DFT results

HSE06 with r2SCAN's spin-orbit shift run on Mg(OH)2/GeS van der Waals heterostructure finished: calculated Eg(GeS) = 2.38 eV, calculated Eg(Mg(OH)2) = 4.69 eV
HSE06 with r2SCAN's spin-orbit shift run on GeBi2Te4/CdI2 van der Waals heterostructure finished: calculated Eg(CdI2) = 3.12 eV
HSE06 with r2SCAN's spin-orbit shift run on Mo0.25W0.75S2/PtTe2 van der Waals heterostructure finished: calculated Eg(PtTe2) = 0.646 eV, calculated Eg(Mo0.25W0.75S2) = 2.05 eV
HSE06 with r2SCAN's spin-orbit shift run on CaFI/HfNI van der Waals heterostructure finished: calculated Eg(HfNI) = 1.37 eV, calculated Eg(CaFI) = 5.25 eV
HSE06 with r2SCAN's spin-orbit shift run on LaOCl/TiNBr van der Waals heterostructure finished: calculated Eg(TiNBr) = 1.60 eV, calculated Eg(LaOCl) = 5.90 eV
HSE06 with r2SCAN's spin-orbit shift run on SnS2 on PtO2 finished: calculated Eg(PtO2) = 3.43 eV, calculated Eg(SnS2) = 2.46 eV
HSE06 with r2SCAN's spin-orbit shift run on Mo0.75W0.25S2/PtSe2 van der Waals heterostructure finished: calculated Eg(PtSe2) = 1.74 eV, calculated Eg(Mo0.75W0.25S2) = 2.06 eV
HSE06 with r2SCAN's spin-orbit shift run on WTe2/Mo0.5W0.5Se2 van der Waals heterostructure finished: calculated Eg(Mo0.5W0.5Se2) = 1.76 eV, calculated Eg(WTe2) = 1.14 eV
HSE06 with r2SCAN's spin-orbit shift run on HfS2/MoTe2 van der Waals heterostructure finished: calculated Eg(MoTe2) = 1.37 eV, calculated Eg(HfS2) = 2.01 eV
HSE06 with r2SCAN's spin-orbit shift run on Mo0.25W0.75Te2/PtSTe van der Waals heterostructure finished: calculated Eg(PtSTe) = 1.23 eV, calculated Eg(Mo0.25W0.75Te2) = 1.22 eV
HSE06 with r2SCAN's spin-orbit shift run on PtSTe/GaSe van der Waals heterostructure finished: calculated Eg(GaSe) = 2.98 eV, calculated Eg(PtSTe) = 1.23 eV
HSE06 with r2SCAN's spin-orbit shift run on GaSe/In2Se3-tet van der Waals heterostructure finished: calculated Eg(In2Se3-tet) = 1.50 eV, calculated Eg(GaSe) = 2.98 eV